DFT results

We ran SevenNet-0 (machine-learned potential) on the (110) face of monoclinic lutetium zirconium oxide (Lu2Zr2O7) [C2/m] (10.9 Å slab) and found that its surface energy is 1.1 J/m^2.
When a tetragonal Cu2CaGeS4(100) slab [I-42m] (14.5 Å slab) is calculated with r²SCAN+rVV10, the surface energy is 0.8 J/m^2.
We ran hybrid DFT (HSE06) on the (10-10) face of hexagonal Sc3PtGa2Al3 intermetallic [P-62m] (11.5 Å slab) (remark: doubtful: it includes the strain energy of another functional's geometry) and found that its surface energy is 1.8 J/m^2.
We ran SCAN+rVV10 on the (110) face of tetragonal Ag9Cu intermetallic [P4/m] (18.0 Å slab) (remark: doubtful: it includes the strain energy of another functional's geometry) and found that its surface energy is 1.4 J/m^2.